1. N/Mo(100) at a coverage of 10.1 atoms/nm², recoil ejection of N from the surface, 7.976 eV N recoil perpendicular to and away from the surface, outermost site, 5 N–Mo surface bonds, cell area 0.79 nm², 0 K, one run: r2SCAN molecular dynamics perpendicular kinetic energy E⊥ of N at 93.42 fs 0.13 eV